Formula & Symmetry & System & Functional & Remark & Result \\
\hline
reaction Al(Me-amd)* → Al* + Me-amd* on Al-terminated θ-CuAl2(001) precovered with 10.9 Al per nm² & - & 1.46 nm² cell, Me-amd: N,N'-dimethylacetamidinate & rev-vdW-DF2 & this method missed its lab check on clean surfaces' barriers; an adsorbed state may be short-lived; the saddle has no imaginary mode on a rigid slab; the surface itself rearranges & reverse activation energy relative to the separately adsorbed products 0.75 eV \\
CuAu-ordered GaAlAs$_{2}$ & - & Na$_{\mathrm{Al}}$, ordered alloy & r2SCAN meta-GGA & - & number of unpaired spins in charge state -1 1; number of unpaired spins in charge state -2 0.0 \\
amorphous-phase Al$_{3}$O$_{3}$N & - & reaction Al-O + H2O → Al-OH + H-O of one molecule with one Al-O bond, cleavage of one typical 1.72 Å bond between the attacked Al (bonded to 3 O, 1 N) and O (bonded to 3 Al, at 109° and 144° to the cleaved bond) & transition-state theory on r2SCAN+rVV10 & not checked against measurements; a learned potential made the glass; other bonds change too; the search is unsure in glasses with a metal; includes the molecule's move from another atom, where it may react more easily; rough, as the saddle's unstable mode wasn't resolved; the attacked bond doesn't fully break; no tunnelling or back reaction & decadic logarithm of the rate coefficient in s⁻¹ for a molecule in the site neighbouring the bond at 400 °C 11.5; decadic logarithm of the rate coefficient in s⁻¹ for a molecule in the site neighbouring the bond at 900 °C 12.3 \\
monoclinic hafnium(IV) oxide & P2$_{1}$/c, no. 14 & Al$_{\mathrm{Hf}}$–Va$_{\mathrm{O}}$, charge 0, spin 1/2, on the O site with 3 Hf at a mean 2.08 Å, about C1 symmetry, nucleus: Hf with 6 O at 2.03 to 2.22 Å, with the most spin & DD-PBE0 on HSE06 geometries & hardly checked against measurements for such a metal; the orbital term is left out, and may be large; the isotropic part lacks core polarization & A$_{iso}$(¹⁷⁷Hf) 208 MHz; axial hyperfine constant b of hafnium-177 with A∥ = a + 2b 14.1 MHz \\
aq. H$_{2}$O$_{2}$ oxidation of GeHF$_{2}$-SiH$_{3}$ (Ge-Si bond, SiGe cluster model) & - & reactants plus 3 explicit H2O, etchant conc. 1 M, multistep oxidative route & ωB97M-V/SMD//B3LYP-D4 & this method missed its lab check; the change with temperature is unreliable; ωB97M-V's barriers for Ge and SiGe are far above those from measured etch rates & Gibbs free energy barrier at 80 °C (largest rise from the reactants or any preceding minimum) 96.4 kJ/mol; common logarithm of the transition-state theory (TST) rate per bond per second in 1 molar etchant at 80 °C -1.4 \\
non-polar orthorhombic (Pbcn) HfO2 with Sn on 3.12% of the cation sites & - & stress-free, one quasi-random Hf31SnO64 cell & DFT (PBEsol) & not checked against measurements & theoretical E$_{gap}$ (counting any defect levels) 4.26 eV \\
water impurity in amorphous InGaZnO$_{4}$ (one extra H2O, in molecular form or as two OH groups) & - & charge 0, as two hydroxyls, with O bonded to Ga at 1.83 Å, Zn at 1.92 Å, and O bonded to Ga at 1.91 Å, In at 2.11 Å & r2SCAN meta-GGA & a learned potential made the glass & wavenumber of the highest harmonic normal mode of the defect in a frozen host 3586 cm^-1; mean q$_{Bader}$ of that O -1.30 e \\
low-density SiO$_{2}$ glass & - & one HF molecule, at the migration bottleneck of one glass model, inside a ring with 9 Si and 9 O members, centred 2.56 Å from the nearest atom before gas insertion, tightest contact 2.08 Å from guest H to host O & r2SCAN+rVV10 & the glass is a bond-switching model; a lower path may be missing & hop length d over the migration barrier 1.3 angstrom; largest shift in position of a glass atom from before to after the hop 0.1 angstrom; single-hop migration barrier from the shallower site (coarser settings) 0.10 eV; hopping barrier for that one jump from its deeper minimum, using coarser settings 0.13 eV \\
reaction 3 MoCl4(g) + 1/2 Si2Cl6(g) + 15/2 H2(g) → Mo3Si(s) + 15 HCl(g) & - & - & ωB97M-V with measured sublimation enthalpies and rev-vdW-DF2's formation energy of the solid & this method missed its lab check & ΔH_298K for the reaction -0.82 eV \\
one Li atom on a free-standing pristine HfSe$_{2}$ monolayer with the octahedral 1T structure & - & - & RPBE on r2SCAN+rVV10 geometries & not checked against measurements; may not be converged & out-of-plane migration barrier through the layer from the landing site 2.93 eV \\
surface reaction SiH$_{3}$N(CH$_{3}$)$_{2}$(ads) → SiH$_{2}$N(CH$_{3}$)$_{2}$(ads) + H(ads) on C49-TiSi$_{2}$(021) with Si termination (lattice parameters a < c < b) & - & - & optB88-vdW//rev-vdW-DF2 & not checked against measurements; the surface itself rearranges & reaction energy with each species adsorbed separately -0.32 eV \\
amorphous Al2O3 with 7.2 OH per nm² & - & MoCl5 adsorbed on a full inhibitor layer of bis(dimethylamino)dimethylsilane (bound by SiMe2(NMe2)2 + H* → SiC4H12N* + C2H7N; 1.8 per nm²), less one molecule per cell,, 1.11 nm² cell & transition-state theory on HSE06-D3(BJ)//r2SCAN+rVV10 & not checked against measurements; one patch of a glass that a learned potential made; the slab has a lower form; with estimated vibrations & Arrhenius activation energy E$_{a}$,des for desorption of the intact molecule, T = 400 °C 1.81 eV; log10[k$_{des}$,mol (s⁻¹)] at 250 °C 0.4; log10[k$_{des}$,mol (s⁻¹)] at 400 °C 4.4; log10[k$_{des}$,mol (s⁻¹)] at 550 °C 6.8 \\